Formula & Space group & Case & measured & Theory & Remark & Result \\
\hline
TiSiC$_2$ & Cm & at 3 GPa & - & DFT (PBE) & - & longest Ti–neighbour distance in the first coordination sphere 2.069 Å; relative volume variation -1.607 % \\
Ti5CN4 & I4/m & - & - & r2SCAN meta-GGA & - & V/N 9.6 A^3/atom \\
Be2C & Fm-3m & +1.5% uniaxial strain along [110] & - & GW (G₀W₀@PBE) & - & computed min. direct gap 5.080 eV \\
InGaPSb & P3m1 & - & - & WC & - & mean density of states in a window of roughly ±0.2 eV centred on E$_F$ 0.170 states/eV per atom \\
BAlN2 & P-4m2 & - & - & DFT (PBE) & - & ε(0) 10.6 \\
Cd4HgTe5 & R3m & - & - & PET-MAD-S 1.6 (machine-learned potential) & - & formation enthalpy -0.51 eV atom⁻¹ \\
RuW & Imma & - & - & DFT (PBEsol) & - & theoretical density 16.24 g/cm³; average nearest-neighbor distance ⟨d$_{NN}$⟩ 2.728 Å; a 5.482 Å; b-axis lattice constant 7.790 Å; c-axis lattice parameter 5.456 Å \\
SrYbMg4Sb4 & P2/m & - & - & DFT (PBEsol) & - & effective mass of electrons 0.26 m0 \\
LiInBr2I2 & P2/m & +1% biaxial strain in the (100) plane & - & PBE+D3(BJ) & - & a 6.606 Å; b-axis lattice constant 4.127 Å; c-axis lattice parameter 6.926 Å; theoretical density 4.745 g/cm³; average nearest-neighbor distance ⟨d$_{NN}$⟩ 2.780 Å; minimum first-shell coordination distance d$_{min}$ of I 2.947 Å \\
ordered Hf$_{0.6}$Zr$_{0.4}$C & R$\bar{3}$m & +1% [0001] uniaxial strain & - & DFT (PBE) & - & mean density of states in a window of roughly ±0.2 eV centred on E$_F$ 0.143 states/eV per atom; E(ε) − E(0) 1.646 meV atom⁻¹; applied uniaxial stress (σ > 0 for tension) 4.205 GPa \\
cubic CsO$_4$Cl & F$\bar{4}$3m & - & - & revPBE & - & frequency of the lowest Γ-point optical mode (negative values denote imaginary frequencies) 23.92 cm^-1 \\
NbV$_2$TiO$_8$ & Pm & +2% biaxial (010) strain at constant perpendicular cell length & - & DFT (PBEsol) & - & mean density of states in a window of roughly ±0.4 eV centred on E$_F$ 0.379 states/eV per atom; spin polarisation near the Fermi level 82.11 %; max. atomic spin moment m$_s$ 1.329 μB; E(ε) − E(0) 10.32 meV atom⁻¹; mean in-plane normal stress in the tension-positive convention 5.107 GPa \\
ordered Ta$_{0.5}$Nb$_{0.5}$Ru & P4/mmm & -3.6% (001) biaxial strain & - & LAK & - & V/N 16.1 A^3/atom \\
ordered GeSe$_{0.5}$Te$_{0.5}$ & Cm & - & - & r2SCAN meta-GGA & - & a 7.655 Å; b-axis lattice constant 4.064 Å; c-axis lattice parameter 6.991 Å; theoretical density 5.654 g/cm³; average nearest-neighbor distance ⟨d$_{NN}$⟩ 2.666 Å; angle β between the conventional lattice vectors a and c 108.2 deg \\
SnCdPAs & R3m & -2.4% [0001] uniaxial strain & - & PET-OMat-S (machine-learned potential) & - & E(ε) − E(0) 3.029 meV atom⁻¹; applied uniaxial stress (σ > 0 for tension) -1.429 GPa \\
NiAs-type CrTe & P63/mmc & - & ordered moment = 2.45 μB (NiAs type, for Cr) & DFT (PBEsol) & - & mean density of states in a window of roughly ±0.2 eV centred on E$_F$ 0.730 states/eV per atom; mean magnitude of the group velocity on the Fermi surface 3.656 10⁵ m/s; spin polarisation near the Fermi level 42.45 %; max. atomic spin moment m$_s$ 2.984 μB \\
fluorite-type CoSi2 & Fm-3m & +3% uniaxial strain along [110] & - & MACE-MPA-0 (machine-learned potential) & - & E(ε) − E(0) 7.146 meV atom⁻¹; applied uniaxial stress (σ > 0 for tension) 5.884 GPa \\
Sn$_2$Pt & P31m & - & - & DFT (PBE) & - & theoretical density 10.24 g/cm³; average nearest-neighbor distance ⟨d$_{NN}$⟩ 2.743 Å; a 6.565 Å; c-axis lattice parameter 5.636 Å; average distance from the Sn site to its 3 nearest neighbors 2.753 Å \\
ordered Mg$_{0.2}$Zn$_{0.8}$O & P3m1 & ordering with P3m1 symmetry, 10% of pairs unlike & - & DFT (PBEsol) & - & formation enthalpy -1.73 eV atom⁻¹ \\
Bi$_3$Ga$_2$In & I$\bar{4}$m2 & +2% (001) biaxial strain & - & DFT (PBE) & - & a 4.745 Å; c-axis lattice parameter 19.37 Å; theoretical density 6.710 g/cm³; average nearest-neighbor distance ⟨d$_{NN}$⟩ 2.850 Å; minimum first-shell coordination distance d$_{min}$ of In 2.951 Å; longest In–neighbour distance in the first coordination sphere 2.951 Å \\
HfWTe$_4$ & - & two-dimensional (2D) nanosheet, isotropic in-plane strain of +0.5% & - & MACE-MPA-0 (machine-learned potential) & - & E(ε) − E(0) 0.386 meV atom⁻¹; mean in-plane 2D stress (positive = tensile) 0.317 N/m \\
InScO$_3$ & Pm$\bar{3}$m & - & - & SevenNet-0 (machine-learned potential) & - & VRH shear modulus G 23.79 GPa; Young's modulus (Voigt–Reuss–Hill average) 67.08 GPa; stiffness matrix element C11 243.7 GPa; stiffness matrix element C12 64.74 GPa; stiffness matrix element C44 5.35 GPa; Hill-averaged Poisson ratio 0.410 \\
Ni$_{10}$ZrBa & P6/mmm & -1% (0001) biaxial strain & - & DFT (PBE) & - & V/N 13.7 A^3/atom \\
YZn3PAs2 & P-6m2 & +2.25% biaxial strain in the (11-20) plane & - & DFT-LDA & doubtful & E(ε) − E(0) 7.937 meV atom⁻¹ \\
cubic perovskite NiAgF3 & Pm-3m & - & - & r2SCAN meta-GGA & doubtful & computed bandgap energy 0.00 eV \\
ordered AlSe$_{0.5}$S$_{0.5}$ & P$\bar{6}$m2 & ordering with P$\bar{6}$m2 symmetry, 0% of pairs unlike & - & PBE+D3(BJ) & - & V/N 23.0 A^3/atom \\
Al4As3Sb & Cm & - & - & PBEsol+D3 & - & computed min. direct gap 0.910 eV \\
Cd3Zn3SSe5 & P3m1 & - & - & PET-OMAD-S (machine-learned potential) & - & frequency of the lowest Γ-point optical mode (negative values denote imaginary frequencies) 23.84 cm^-1 \\
marcasite-type FeSe2 & Pnnm & +2% biaxial strain in the (010) plane, other dimensions held & unstrained FeSe2 (Pnnm): band gap = 0.9 eV & DFT (PBE) & - & computed bandgap energy 0.34 eV \\
TiZr$_2$HfO$_8$ & C2/m & - & - & MACE-MPA-0 (machine-learned potential) & - & formation enthalpy -3.44 eV atom⁻¹ \\
AlRu$_5$Ta$_2$Ti$_2$ & Amm2 & +2% [001] uniaxial strain & - & DFT (PBEsol) & - & E(ε) − E(0) 4.953 meV atom⁻¹; applied uniaxial stress (σ > 0 for tension) 5.588 GPa \\
InSc$_2$N$_3$ & Immm & +1.2% (001) biaxial strain & - & HSE06 hybrid DFT & - & computed min. direct gap 2.962 eV \\